Calculated properties

crystal & symmetry & case & functional & highest phonon energy ħω_max [meV] \\
\hline
WAl$_{5}$ & P6$_{3}$22 & - & PBEsol with spin–orbit coupling & 51 \\
Ti6CN & P-31c & - & r2SCAN & 75 \\
Zn$_{2}$TeSe & P$\bar{4}$m2 & n-type conduction & PBEsol on HSE06 bands with spin–orbit coupling & 29 \\
CaPtIn$_{2}$ & Cmcm & - & PBEsol with spin–orbit coupling & 25 \\
CaMgAg & Pnma & - & r2SCAN & 28 \\
HoCo2Si2 & I4/mmm & - & r2SCAN & 52 \\
hexagonal Li$_{2}$O$_{2}$ & - & n-type conduction & PBEsol on HSE06 bands & 100 \\
NdSb$_{2}$ & Cmce & - & r2SCAN & 22 \\